DFT results

Within HSE06 hybrid DFT, Ga on Si's site next to P on Si's site in diamond cubic Si (space group Fd-3m) is found to have a binding energy (positive if they attract) (Fermi level at the valence band's top) of 0.76 eV, a binding energy (positive if they attract) (Fermi level at mid-gap) of 0.76 eV, a binding energy (positive if they attract) (Fermi level at the conduction band's bottom) of 0.76 eV and a binding energy (positive if they attract) (between neutral defects) of 1.91 eV.